Calculated properties

formula; space group; case; method; result
LaCu₄Sn₂; #140; same cell size and shape as SrCu₄Sn₂; PET-OMat-S (machine-learned potential); "polycrystalline shear modulus in the Voigt-Reuss-Hill approximation 35.29 GPa; E_VRH 92.30 GPa; C11 137.1 GPa; C12 31.29 GPa; C13 56.24 GPa; C33 170.8 GPa"
Al₇P₅Sb₂; #160; -; SevenNet-0 (machine-learned potential); "polycrystalline shear modulus in the Voigt-Reuss-Hill approximation 27.74 GPa; E_VRH 73.69 GPa; C11 115.0 GPa; C12 52.25 GPa; C13 47.36 GPa; C33 120.7 GPa"
ordered Hg₀.₆Zn₀.₄S; #160; -; Stillinger-Weber (force field); "polycrystalline shear modulus in the Voigt-Reuss-Hill approximation 27.60 GPa; E_VRH 74.53 GPa; C11 126.1 GPa; C12 63.61 GPa; C13 60.48 GPa; C33 125.7 GPa"
La2Cr2C3; C2/m; -; PET-OMat-S (machine-learned potential); "polycrystalline shear modulus in the Voigt-Reuss-Hill approximation 35.00 GPa; E_VRH 94.28 GPa; isotropic Poisson ratio (VRH) 0.347; polycrystalline longitudinal sound velocity 4.725 km/s; transverse wave speed cT in a polycrystalline solid 2.288 km/s; θD from the mean sound velocity 311.6 K"
BaPb3S4; Cmmm; -; AM05; "polycrystalline shear modulus in the Voigt-Reuss-Hill approximation 28.57 GPa; E_VRH 72.70 GPa; isotropic Poisson ratio (VRH) 0.272; polycrystalline longitudinal sound velocity 3.720 km/s; transverse wave speed cT in a polycrystalline solid 2.081 km/s"
Na2Se; Cmcm; on the lattice of Ag2Se; PBEsol; "polycrystalline shear modulus in the Voigt-Reuss-Hill approximation 9.95 GPa; E_VRH 27.07 GPa; isotropic Poisson ratio (VRH) 0.360; polycrystalline longitudinal sound velocity 3.773 km/s; transverse wave speed cT in a polycrystalline solid 1.765 km/s"
CSi₇; #115; -; PET-OMAD-S (machine-learned potential); "polycrystalline shear modulus in the Voigt-Reuss-Hill approximation 59.05 GPa; E_VRH 149.2 GPa; C11 188.9 GPa; C12 51.46 GPa; C13 72.62 GPa; C33 174.8 GPa"
LiLaO₂; #129; -; PBEsol; "polycrystalline shear modulus in the Voigt-Reuss-Hill approximation 19.44 GPa; E_VRH 54.76 GPa; C11 174.4 GPa; C12 65.95 GPa; C13 58.29 GPa"
C20H12N4S4; C2/c; -; PET-MAD-S 1.6+D3(BJ) (machine-learned potential); "polycrystalline shear modulus in the Voigt-Reuss-Hill approximation 4.46 GPa; E_VRH 11.70 GPa; isotropic Poisson ratio (VRH) 0.312"
ordered Mg₀.₈Cd₀.₂S₀.₈Te₀.₂; #87; -; SevenNet-l3i5 (machine-learned potential); "polycrystalline shear modulus in the Voigt-Reuss-Hill approximation 35.53 GPa; E_VRH 90.79 GPa; C11 110.8 GPa; C12 40.28 GPa; C13 45.78 GPa; C33 130.6 GPa"
BaRhO6Cl; P312; -; r2SCAN; "polycrystalline shear modulus in the Voigt-Reuss-Hill approximation 44.43 GPa; E_VRH 116.7 GPa; C11 217.2 GPa; C12 104.6 GPa; C13 47.00 GPa; C33 145.6 GPa"
NF; #2; -; rev-vdW-DF2; "polycrystalline shear modulus in the Voigt-Reuss-Hill approximation 2.81 GPa; E_VRH 7.33 GPa; isotropic Poisson ratio (VRH) 0.307"
GaB₂P₂Sb; #156; -; PET-OMAD-S (machine-learned potential); "polycrystalline shear modulus in the Voigt-Reuss-Hill approximation 66.49 GPa; E_VRH 164.9 GPa; C11 192.9 GPa; C12 61.23 GPa; C13 52.57 GPa; C33 235.2 GPa"
MnCo₂Al₃; #139; -; PET-OMat-S (machine-learned potential); "polycrystalline shear modulus in the Voigt-Reuss-Hill approximation 91.77 GPa; E_VRH 231.4 GPa; C11 312.3 GPa; C12 45.10 GPa; C13 123.1 GPa; C33 243.4 GPa"
CoNi₄Cu₃; #35; -; EAM (force field); "polycrystalline shear modulus in the Voigt-Reuss-Hill approximation 75.29 GPa; E_VRH 194.8 GPa; isotropic Poisson ratio (VRH) 0.293; polycrystalline longitudinal sound velocity 5.370 km/s; transverse wave speed cT in a polycrystalline solid 2.903 km/s; θD from the mean sound velocity 430.4 K"
ordered Al₀.₅Ga₀.₅N; #164; -; PBEsol; "polycrystalline shear modulus in the Voigt-Reuss-Hill approximation 182.7 GPa; E_VRH 440.0 GPa; C11 541.1 GPa; C12 124.3 GPa; C13 77.10 GPa"
BaBiSbO₆; #149; -; r2SCAN; "polycrystalline shear modulus in the Voigt-Reuss-Hill approximation 37.17 GPa; E_VRH 97.59 GPa; C11 186.3 GPa; C12 95.83 GPa; C13 48.24 GPa"
ordered TaW₀.₈Mo₀.₂; #123; -; EAM (force field); "polycrystalline shear modulus in the Voigt-Reuss-Hill approximation 99.68 GPa; E_VRH 262.3 GPa; C11 343.7 GPa; C12 183.7 GPa; C13 184.0 GPa; C33 344.3 GPa"
CaMg₂AsSb; #156; -; PET-OMat-S (machine-learned potential); "polycrystalline shear modulus in the Voigt-Reuss-Hill approximation 28.86 GPa; E_VRH 70.89 GPa; C11 84.34 GPa; C12 30.29 GPa; C13 22.76 GPa; C33 72.90 GPa"
Ca₂CdAuZn₄; #6; -; PET-MAD-S 1.6 (machine-learned potential); "polycrystalline shear modulus in the Voigt-Reuss-Hill approximation 24.26 GPa; E_VRH 63.94 GPa; isotropic Poisson ratio (VRH) 0.318; polycrystalline longitudinal sound velocity 3.670 km/s; transverse wave speed cT in a polycrystalline solid 1.895 km/s; θD from the mean sound velocity 232.7 K"
In6BSb7; R3; -; SevenNet-0+D3(BJ) (machine-learned potential); "polycrystalline shear modulus in the Voigt-Reuss-Hill approximation 10.04 GPa; E_VRH 27.86 GPa; C11 55.38 GPa; C12 34.56 GPa; C13 32.92 GPa; C33 60.96 GPa"
Hf₂Pd₂GaBi; #115; -; r2SCAN; "polycrystalline shear modulus in the Voigt-Reuss-Hill approximation 54.73 GPa; E_VRH 144.1 GPa; C11 212.1 GPa; C12 76.00 GPa; C13 102.6 GPa"
ordered Sn₀.₇₅Ge₀.₂₅Se; #160; -; PBEsol; "polycrystalline shear modulus in the Voigt-Reuss-Hill approximation 24.64 GPa; E_VRH 62.90 GPa; C11 81.83 GPa; C12 24.32 GPa; C13 37.95 GPa; C33 59.03 GPa"
LaAlSe₃; #221; -; SevenNet-l3i5 (machine-learned potential); "polycrystalline shear modulus in the Voigt-Reuss-Hill approximation 38.31 GPa; E_VRH 98.49 GPa; C11 143.9 GPa; C12 42.86 GPa; C44 31.79 GPa; isotropic Poisson ratio (VRH) 0.285"